Computed values

Compound	System	Method	Remark	Result
reaction Ni(PF3)* → Ni* + PF3* on Ni-terminated δ-Ni2Si(100) (axes b < a < c) precovered with 1.9 PF3 per nm²	cell cross-section 1.05 nm^2	RPBE//rev-vdW-DF2	-	transition-state energy relative to the adsorbed reactant 1.02 eV; activation energy of the reverse reaction from the separately adsorbed products 0.91 eV
decomposition of chemisorbed or physisorbed CH2CC to surface-bound CHCC and H on Co/Si-terminated CoSi2(110)	-	rev-vdW-DF2	this method missed its lab check	transition-state energy relative to the adsorbed reactant 0.68 eV
decomposition of surface-bound Al(CH3)I to surface-bound Al(CH3) and iodine adatom on Cu(111)	-	RPBE//rev-vdW-DF2	a bond is so stretched that an adsorbate may be little more than its pieces	transition-state energy relative to the adsorbed reactant 0.06 eV
reaction N2H4* → 2 NH2* on Ru(10-15) precovered with 1.2 chd per nm²	1.69 nm² cell, chd: 1,3-cyclohexadiene	RPBE//rev-vdW-DF2	-	transition-state energy relative to the adsorbed reactant 0.21 eV; activation energy of the reverse reaction from the separately adsorbed products 2.66 eV